Computed values

r2SCAN predicts that Ru3CoSc4 (I4/mmm) has a ΔEf of -0.50 eV per atom. r2SCAN gives ZnAuRuSc (Pmmm) a ΔEf of -0.51 eV per atom. r2SCAN gives PuSr2KO5 (Immm) a ΔEf of -2.87 eV per atom. r2SCAN+U gives CaCr4P4O16 (P1) a ΔEf of -2.47 eV per atom.